Crystal, Symmetry, Case, Method, Remark, Result
monoclinic KNO2 (010), P2_1/c, 9.5 Å thick film, DFT (PBEsol), -, electron affinity χ 2.96 eV
trigonal RaPtBiO6, P312, "neutral Pt self-interstitial, 27-atom supercell, elemental reference states", DFT (PBEsol), -, E_f 2.75 eV
monoclinic MgCu8In3, Cm, -, HISS, -, electronic density of states near the Fermi level (within about 0.4 eV) 0.282 states/eV per atom
BaCa3Pd8, P3m1, -, HSE06 hybrid DFT, -, electronic density of states near the Fermi level (within about 0.4 eV) 0.229 states/eV per atom
orthorhombic SrAu2SnS4, I222, -, HSE06 hybrid DFT, -, calculated band gap 1.85 eV
rhombohedral Ti4Rh3, R-3, -, HSE06 hybrid DFT, -, electronic density of states near the Fermi level (within about 0.4 eV) 0.713 states/eV per atom
monoclinic GaAlIn3BP6, Cm, -, HSE06 hybrid DFT, -, atomic volume 21.1 A^3/atom
Ti2IrGe2, C2/m, "(100) surface, 8.7 Å film", DFT (PBEsol), -, surface energy γ 1.87 J/m²
MgNi2In, P4/mmm, -, HSE06 hybrid DFT, -, electronic density of states near the Fermi level (within about 0.4 eV) 0.403 states/eV per atom
trigonal La9In3O2, P-3m1, "neutral missing O atom, cell size N_atoms = 28", HSE06 hybrid DFT, -, electronic density of states near the Fermi level (within about 0.4 eV) 0.774 states/eV per atom
Sc3CoIn3Ge2, P-62m, "(10-10) surface, 6.1 Å film", DFT (PBEsol), -, electronic density of states near the Fermi level (within about 0.2 eV) 0.752 states/eV per atom
Ag4Cu, I4/mmm, "Au substituting for Ag (next to 8 Ag and 4 Cu), 1 in 20", DFT-LDA, -, electronic density of states near the Fermi level (within about 0.4 eV) 0.262 states/eV per atom
trigonal ScCo2ZnGe2, P-3m1, "Mg on the Zn site, site fraction 1/6", DFT (PBEsol), -, electronic density of states near the Fermi level (within about 0.4 eV) 0.655 states/eV per atom
hexagonal RbNiBr3, P6_3/mmc, "neutral F interstitial, cell size N_atoms = 30", HSE06 hybrid DFT, not the ground state, calculated width of the largest electronic gap close to E_F 2.423 eV; calculated gap between the highest occupied and lowest unoccupied levels 0.228 eV; total spin magnetic moment of the cell 11 μ_B; largest atomic spin magnetic moment 1.603 μ_B
tetragonal MgPd2Cu, P4/mmm, "Pt on the Pd site, site fraction 1/16", HSE06 hybrid DFT, -, substitution energy -0.04 eV
trigonal MgZn2N2 (11-20), P-3m1, 5.0 Å thick film, DFT-LDA, doubtful: it includes the strain energy of another functional's geometry, surface energy γ 2.05 J/m²
Ba7LaBi2Se4, P1, middle pair, DFT (PBEsol), -, electronic density of states near the Fermi level (within about 0.4 eV) 0.744 states/eV per atom; pair interaction energy E_int (negative values indicate attraction) -0.064 eV
Zr4SnPN2, P-6m2, "(11-20) surface, 8.3 Å film", r2SCAN+rVV10, -, surface energy γ 1.96 J/m²
monoclinic In5Ga2As3Sb4, Cm, "neutral antisite Sb on the In sublattice (site 5 of 5), cell size N_atoms = 42", PBE0, -, calculated gap between the highest occupied and lowest unoccupied levels 0.000 eV; largest atomic spin magnetic moment 0.001 μ_B
trigonal TlCdSbBr6 (11-20), P312, 10.7 Å thick film, r2SCAN meta-GGA, -, ionization energy 6.83 eV
rhombohedral Y8Si3Te4Se, R-3m, -, DFT (PBEsol), -, electronic density of states near the Fermi level (within about 0.4 eV) 0.286 states/eV per atom
tetragonal Zr2TiGe2 (100), P4/mbm, 10.4 Å thick film, PET-MAD-S 1.6 (machine-learned potential), -, surface energy γ 2.31 J/m²
trigonal HfNi3Zn2, P-3m1, "In on the Zn site (next to 3 Hf, 8 Ni and 3 Zn), site fraction 1/12", r2SCAN meta-GGA, doubtful, substitution energy 0.33 eV
triclinic HfNbSeSTe2, P1, -, r2SCAN+rVV10, doubtful: it includes the strain energy of another functional's geometry, ΔE_f -1.03 eV per atom
orthorhombic Ca2SnO4, Pbam, "Gd on the Ca site, site fraction 1/8", r2SCAN meta-GGA, doubtful: it includes the strain energy of another functional's geometry, substitution energy 0.33 eV
orthorhombic ZnP2O4H4, Pmma, "Cl on the O site (2-fold site), site fraction 1/16", r2SCAN+D3(BJ), -, unit-cell edge length a 6.400 Å; b-axis lattice constant 5.331 Å; c lattice constant 7.534 Å; average distance from the impurity site to its closest neighbour 2.132 Å; ΔV/V (per-atom volumes) 3.932 %
trigonal CaPdIn, P31m, "neutral H interstitial, 27-atom supercell, elemental reference states", WC, doubtful: it includes the strain energy of another functional's geometry, E_f -0.39 eV
trigonal InB2P2As, P3m1, "Sb on the As site, site fraction 1/4", TASK, -, electronic density of states near the Fermi level (within about 0.4 eV) 0.071 states/eV per atom
rhombohedral Sc4IrCo2, R-3m, -, PET-OMat-S (machine-learned potential), -, atomic volume 17.7 A^3/atom
Zn5S2SeTe2, R3m, -, r2SCAN meta-GGA, -, directionally averaged hole effective mass (harmonic mean) 0.312 m_0
open-framework Si (Si24), Cmcm, "Na substituting for Si (site 2 of 3), 1 in 36", r2SCAN meta-GGA, -, substitution energy 2.88 eV
hexagonal ordered AlP0.5As0.5, P-6m2, -, DFT (PBEsol), -, unit-cell edge length a 3.636 Å; c lattice constant 5.908 Å; mass density 3.924 g/cm3; average nearest-neighbor distance 2.553 Å; shortest interatomic distance 2.538 Å